{"compound": "Cs2Bi2PuS6", "space_group": "C2/m", "method": "r2SCAN+rVV10 shifted to the HSE06 gap", "long-wavelength refractive index": 2.47, "clamped-ion dielectric permittivity ε(∞)": 6.13, "index of refraction at 589 nm": 2.74, "zero-frequency electronic birefringence Δn(0)": 0.232, "birefringence at a wavelength of 589 nm": 0.398, "direct-transition absorption onset at α = 1 × 10⁴ cm⁻¹ [eV]": 2.04}
{"compound": "KNaMgTe2", "space_group": "I-4m2", "method": "r2SCAN+rVV10", "density of states effective mass for electrons [m0]": 0.23, "effective conduction band density of states (300 K) [per cm³]": 2.8e+18, "CB1–CB2 separation [eV]": 0.77, "mh* [m0]": 0.79, "m*_DOS,h [m0]": 2.4, "Nv at room temperature [per cm³]": 9.4e+19}
{"compound": "orthorhombic W2C", "observed": "W2C (hexagonal): cohesive energy = 8.44 eV per atom (atomization energy from thermochemical data at 298 K)", "method": "r²SCAN", "Fermi-level DOS including spin-orbit effects [per eV per atom]": 0.44, "cohesive energy with SOC [eV/atom]": 7.59}
{"compound": "SrMn2Pt3", "space_group": "P6/mmm", "method": "r²SCAN", "modulus of rigidity (G) [GPa]": 58.6, "Young modulus [GPa]": 151, "Poisson's ratio (μ)": 0.29, "density ρ [g/cm^3]": 11.5, "inverse volume compressibility [GPa]": 119, "universal elastic anisotropy index": 0.08}